First-principles data

According to rev-vdW-DF2, the reaction Al(iPr-amd)(C2H5)* → Al(iPr-amd)* + C2H5* on Al-terminated θ-CuAl2(001) (iPr-amd: N,N'-diisopropylacetamidinate) (remark: the saddle has no imaginary mode on a rigid slab) has a transition-state Al–C bond length for the bond being broken of 2.30 Å, a net charge on the adsorbate at the saddle point (Bader partitioning) of -1.62 e and a zero-point energy correction to the forward activation energy of -0.04 eV.
At the rev-vdW-DF2 level, Al(C2H5)3Br(a) → Al(C2H5)2Br(a) + C2H5(a), Al3Sc(111), Al/Sc termination (remark: DFT didn't follow the whole path) shows a transition-state Al–C bond length for the bond being broken of 2.19 Å, a ν‡ (magnitude of the imaginary frequency, fixed slab) of 291 cm⁻¹, a net charge on the adsorbate at the saddle point (Bader partitioning) of -0.75 e and a zero-point energy correction to the forward activation energy of -0.02 eV.